With r²SCAN, we obtain for the (12-2) facet of Ca6Ta7N14 [P-1] a γ_surf of 0.96 J m-2.